monoclinic HfO2, Cu_i-Zr_Hf complex by HSE06 (remark: shallow levels aren't counted) => highest thermodynamically stable charge state 3 e, lowest stable net charge -1 e
wurtzite GaN in P63mc, Fe on Ga's site next to interstitial Ga by HSE06 (remark: Fe_Ga–Ga_i(+3) has rearranged away from the named sites; shallow levels aren't counted) => highest thermodynamically stable charge state 3 e